{"compound": "loss of one H atom from adsorbed CH2NH2 to the Ru(0001) surface, leaving CHNH2* and H*", "method": "optB88-vdW//rev-vdW-DF2", "remark": "the same calculation in rev-vdW-DF2 missed its lab check", "activation energy (E_a) relative to the adsorbed reactant state [eV]": 0.35}
{"compound": "an O vacancy near the interface of Si4O5N2 on Si(001)", "system": "0.8 Å into the amorphous Si4O5N2 from interface 1, total charge 0, reaction: among the atoms of Si-Si + H2, a step that breaks H-H and forms Si-H and Si-H", "method": "r²SCAN", "remark": "one path at one site in one model; a more direct path may be much lower; not checked against measurements", "E_TS relative to neutral site + H2(g) [eV]": 1.08}
{"compound": "the gas-phase dissociative electron attachment e⁻ + SeO2(OH) → SeO(OH) + O⁻", "method": "r2SCAN-D4//ωB97X-D3(BJ)", "remark": "not checked against measurements", "thermochemical threshold at 0 K [eV]": 1.29}
{"compound": "α-Al2O3", "space_group": "R-3c", "system": "Cl on O's site, charge +1", "method": "r²SCAN", "avg. Bader charge (2 Al sites, 2.1 Å from defect center) [e]": 2.49, "avg. Bader charge (2 Al sites, 2.3 Å from defect center) [e]": 2.50, "avg. Bader charge (6 O sites, 2.7 Å from defect center) [e]": -1.66, "avg. Bader charge (4 O sites, 2.8 Å from defect center) [e]": -1.67, "net Bader charge of one oxygen atom located 2.9 Å from the centre of the defect [e]": -1.67, "avg. Bader charge (2 O sites, 3.9 Å from defect center) [e]": -1.67}
{"compound": "clean Mo(110)", "system": "reaction MoO2Cl2 → MoOCl2* + O* at a full inhibitor layer of aniline (bound by aniline → C6H6N* + ½ H2; 2.6 per nm²), cell footprint 1.54 nm²", "method": "rev-vdW-DF2//r2SCAN+rVV10", "remark": "not checked against measurements; the adsorbed precursor is ionized, so this holds only at about one per cell; the inhibitors move aside, over an unknown barrier", "activation barrier relative to the adsorbed state [eV]": 0.50}
{"compound": "amorphous indium gallium zinc oxide with an atomic ratio of In:Ga:Zn = 1:4:1", "system": "O atom (bonded to 1 In and 2 Ga at 1.84 to 2.25 Å), quenched structure 2, no defects", "method": "HSE06 on r2SCAN geometries", "remark": "such values missed their lab check; a learned potential made the glass", "C_Q(¹⁷O) [MHz]": -5.51}
{"compound": "(Ga, Nb) co-doped SrHfO3 perovskite (1 Ga and 1 Nb on Hf sites per 8 f.u.)", "system": "stress-free P-1 structure, most stable ordering found, pseudocubic frame with a ≤ b ≤ c", "method": "r2SCAN+rVV10", "remark": "not checked against measurements", "a-axis lattice constant [angstrom]": 4.040, "b-axis length [angstrom]": 4.042, "c [angstrom]": 4.048, "V_f.u. [Å³]": 66.10, "⟨B–X–B⟩ angle (B = octahedral cation, X = bridging anion) [degrees]": 160.3, "maximum angular distortion of the unit cell from 90° [degrees]": 0.1}
{"compound": "alpha-quartz SiO2", "space_group": "P3221", "system": "Zn on Si's site, net spin 2 μB at charge +2 and 1 μB at charge +1", "method": "r²SCAN", "remark": "it has rearranged away from the named sites; the same atoms are lower as another defect; the spin is unsure; one charge would lose its carrier to a band; this method missed its lab check", "transition level ε(2+/1+) measured from the VBM [eV]": -0.72, "transition level ε(2+/1+) measured down from the CBM [eV]": 7.32}